Computed values

HSE06 on r2SCAN+rVV10 geometries run on substrate-free Hf0.5Zr0.5O2 film 6 cation layers thick, cut parallel to the (001) plane of the tetragonal P42/nmc crystal, Miller indices referred to a 3.6 × 3.6 × 5.2 Å cell, alternating Hf and Zr planes, under +1.5% biaxial strain, clean surfaces (remark: this method missed its lab check; it may have no barrier to the lower form; only metastable; the k-mesh can miss a band edge) finished: IP (bulk VBM, average of both sides) = 8.66 eV
one-shot HSE06 on r2SCAN+rVV10 orbitals and geometries run on unsupported ultrathin film of rutile-phase TiO2 (P42/mnm) consisting of 6 cation planes parallel to (110), 2×1 cell with bare faces: 1 Ba substituted for Ti, 1 V_O, 38 Å² cell, dopant layer = 2nd cation layer from the surface (remark: not checked against measurements; the k-mesh can miss a band edge) finished: ionization energy (IE) on the side nearer the dopant atoms = 8.65 eV, IE (face away from the dopants) = 8.34 eV
r2SCAN+rVV10 run on free-standing (0001)-cut membrane of corundum-structured Al2O3 (R-3c) comprising 7 cationic layers, 1 substitutional Ga on Al sites per 78 Å² cell, first cation layer, no adsorbates, 2×2 in-plane supercell, hkl relative to a 4.8 Å × 4.8 Å × 13.0 Å cell (remark: not checked against measurements; the k-mesh can miss a band edge) finished: ionization energy (IE) on the side nearer the dopant atoms = 6.60 eV, IE (face away from the dopants) = 6.64 eV, EEA at the dopant-side face = 1.57 eV, electron affinity Eea of the film face away from the dopants = 1.60 eV, calculated Eg (counting any surface states) = 5.04 eV
r2SCAN+rVV10 run on a free-standing (0001) film of 6 cation layers cut from hexagonal (P-3m1) La2O3, indexed on a 3.9 × 3.9 × 6.1 Å cell, 2×2 cell, bare, doped with 1 Si for La and 1 N for O per 53 Å² cell, dopants in the second cation layer (remark: not checked against measurements; the k-mesh can miss a band edge) finished: ionization energy (IE) on the side nearer the dopant atoms = 5.39 eV, IE (face away from the dopants) = 4.99 eV, EEA at the dopant-side face = 1.71 eV, electron affinity Eea of the film face away from the dopants = 1.32 eV, calculated Eg (counting any surface states) = 3.68 eV